Calculated properties

[DFT (PBEsol)] TiNb₂N₃ (Cmcm, no. 63), (010)-oriented surface, slab thickness = 7.6 Å: surface energy = 2.41 J/m2
[MACE-MPA-0 (machine-learned potential)] BaSrHfTiO₆ (F4̄3m, no. 216): bulk modulus = 166 GPa